DFT results

At the SevenNet-l3i5 (machine-learned potential) level, argutite (germanium dioxide) (uniaxially strained by +1.6% along [100], zero transverse strain) shows an energy relative to the unstrained cell of 2.019 meV/atom and a uniaxial stress, positive in tension of 4.093 GPa.
At the PET-OMat-S (machine-learned potential) level, Ruddlesden–Popper O7Sr3Ti2 in I4/mmm, no. 139 (uniaxially strained by -2.4% along [110], zero transverse strain) shows an energy relative to the unstrained cell of 6.404 meV/atom and a uniaxial stress, positive in tension of -6.627 GPa.
According to PET-OMat-S (machine-learned potential), SnGe5N8 in Pm (-1.2% biaxial strain in the (001) plane) has an energy relative to the unstrained cell of 3.214 meV/atom and a mean in-plane stress, positive in tension of -3.191 GPa.
According to PET-OMAD-S (machine-learned potential), C2Ge3Si5 in I-4m2, no. 119 (biaxially strained by +3% in the (001) plane) has an energy relative to the unstrained cell of 16.60 meV/atom and a mean in-plane stress, positive in tension of 5.170 GPa.
At the MACE-MPA-0 (machine-learned potential) level, NbO5V in Cm, no. 8 (biaxially strained by -1.2% in the (010) plane) shows an energy relative to the unstrained cell of 2.437 meV/atom and a mean in-plane stress, positive in tension of -2.438 GPa.
At the DFT (LDA) level, AsCs2SeY in P-6m2, no. 187 (biaxially strained by +1% in the (0001) plane) shows an energy relative to the unstrained cell of 1.849 meV/atom and a mean in-plane stress, positive in tension of 0.798 GPa.
According to revPBE, HgSTeZn in P3m1, no. 156 (biaxially strained by +1.5% in the (0001) plane) has an energy relative to the unstrained cell of 3.607 meV/atom and a mean in-plane stress, positive in tension of 1.221 GPa.
At the DFT (LDA) level, a 2D form of GeSe2Sn (εxx = +2%, other strain components zero, x ∥ shortest lattice vector) shows an energy relative to the unstrained cell of 2.798 meV/atom and a uniaxial stress, positive in tension of 1.031 N/m.
At the DFT-PBEsol level, CdZnO2 in Cm (+2% biaxial strain in the (001) plane) shows an energy relative to the unstrained cell of 2.278 meV/atom and a mean in-plane stress, positive in tension of 1.339 GPa.
At the DFT-PBE level, tetragonal SrTiO3 in I4/mcm (-3.6% biaxial strain in the (001) plane, other dimensions held) shows an energy relative to the unstrained cell of 42.26 meV/atom and a mean in-plane stress, positive in tension of -16.28 GPa.
At the rigid-ion Morse (force field) level, Mg3Mn4O7 in Immm, no. 71 (biaxially strained by -3.6% in the (100) plane) shows an energy relative to the unstrained cell of 25.42 meV/atom and a mean in-plane stress, positive in tension of -11.43 GPa.
At the DFT-PBEsol level, lanthanum aluminate (LaAlO3) in I4/mcm, no. 140 (under +3% shear between [110] and [001]) shows an energy relative to the unstrained cell of 3.339 meV/atom and a shear stress of 3.966 GPa.